Calculated properties

With r2SCAN on HSE06 geometries, we obtain for Ga on Zn's site next to N on O's site in InGaZnO4 (P2/m) (Ga and Zn ordered in rows, charge +1, spin 1/2, on the O site with 2 Ga and 2 Zn at a mean 2.03 Å, about Cs symmetry, nucleus: Ga with 4 O at 1.87 to 2.17 Å and 1 N at 1.96 Å, 1.96 Å from the atom with the most spin, mean of 2 alike) an e²qQ/h for ⁶⁹Ga of 13.3 MHz and a N↑ − N↓ in the atom's Voronoi cell of -0.009 electrons.
With DD-PBE0 on HSE06 geometries, we obtain for substitutional Fe on the Ga site in wurtzite GaN (P63mc, #186) (charge -1, spin 2, about Cs symmetry, nucleus: Ga with 4 N at 1.91 to 1.96 Å, 3.17 Å from the atom with the most spin, mean of 2 alike) an e²qQ/h for ⁶⁹Ga of -12.3 MHz and a N↑ − N↓ in the atom's Voronoi cell of 0.009 electrons.
With hybrid DFT (HSE06), we obtain for N on O's site next to N on O's site in beta-Ga2O3 (C2/m) (charge +1, spin 1/2, on the O site with 3 Ga at a mean 1.87 Å and the O site with 3 Ga at a mean 1.87 Å, about C2h symmetry, nucleus: Ga with 6 O at 1.93 to 2.08 Å, 3.74 Å from the atom with the most spin, mean of 4 alike) (remark: this charge is never the stable one) an e²qQ/h for ⁶⁹Ga of 12.1 MHz, an EFG asymmetry parameter η of 0.30 and a N↑ − N↓ in the atom's Voronoi cell of 0.000 electrons.